First-principles data

Compound	Space group	System	Method	Remark	Result
SnAlGe2	Pmm2	-	DFT-r2SCAN	doubtful: it includes the strain energy of another functional's geometry	formation energy 0.3 eV/atom
antifluorite dilithium sulfide	#225	-	r2SCAN+D3(BJ)	-	calculated smallest direct gap 5.022 eV
copper monoxide	-	atomically thin sheet, on the lattice of SnO	DFT-PBE	-	work function 4.5 eV
WSTe	P63mc	-	DFT (LDA)	-	formation energy -0.5 eV/atom